Calculated properties

crystal  system  method  remark  result
o-ZrO<sub>2</sub> (Pca2₁, polar) with 3.12% of O sites vacant and uncompensated  film normal (111), +2% biaxial strain, Zr<sub>32</sub>O<sub>62</sub> supercell, collective polarization reversal through Pbcm (No. 57), oxygen crossing the cation planes  r²SCAN+rVV10  -  mean displacement of the anion sublattice relative to the cation sublattice 0.753 Å; effective charge of an anion over its travel -2.03 e
Ni<sub>2</sub>Al<sub>3</sub> thermal ALD with alternating Ni(CO)<sub>4</sub> and Al(C<sub>2</sub>H<sub>5</sub>)<sub>3</sub> pulses, Ni(CO)<sub>4</sub> first, on Al-terminated Ni<sub>2</sub>Al<sub>3</sub>(10-11)  doses: 10 Pa for 2 s then 100 Pa for 10 s, with 5 s purges  a mean-field microkinetic model on optB88-vdW//rev-vdW-DF2 (worse than guessing on published processes)  this model missed its lab check; growth from the precursor alone may be false; the model has no sink for the precursor's carbon, so any that stays limits growth; unlimited, CVD-like growth from an endless supply of gas, with solid C favoured; the amount may depend on the film's assumed reach; the precursor alone deposits more if its residues can form a compound; not yet steady  net Al gain per ALD cycle at a substrate temperature of 300 °C 430 atoms/nm²; net Ni gain per ALD cycle at a substrate temperature of 300 °C 340 atoms/nm²
amorphous In-Zn mixed oxide with a molar In-to-Zn ratio of 1:1  O atom (of a hydroxyl; neighbours In at 2.16 Å (which has 6 O), In at 2.22 Å (5 O); H at 0.978 Å; 0.98 Å from the defect) at interstitial H (charge -1; as a hydroxyl; nearest metals Zn at 2.5 Å, In at 2.6 Å, In at 2.8 Å, Zn at 2.8 Å and In at 3.5 Å)  LAK ΔSCF on r²SCAN geometries  a learned potential made the glass; it may ionize in a larger cell; metals trap two of the electrons, and in HSE06 such forms are almost never as stable as charge +1; includes a lasting rearrangement of the glass; without the cell's charged background, about 0.2 eV higher per unit of positive charge  O 1s XPS binding energy shift vs. the mean over O atoms in the defect-free film 1.29 eV
reaction SiCl<sub>4</sub>* → SiCl<sub>3</sub>* + Cl* on Si-terminated MnP-type RhSi(011) (axes b < a < c) precovered with 10.1 F per nm²  surface cell area 1.58 nm²  RPBE//rev-vdW-DF2  the layer has a lower arrangement that the search missed; the saddle has no imaginary mode on a rigid slab; the surface itself rearranges; counts from the reactant's rearranged layer; the top may be too high, as its layer is in a higher form than the reactant's; may include a further rebuilding of the surface; the saddle is mainly another motion than the bond's breaking  transition-state energy referenced to the vapour-phase reactant 2.97 eV; change in transition-state energy from the clean surface, with both energies relative to the gas 1.54 eV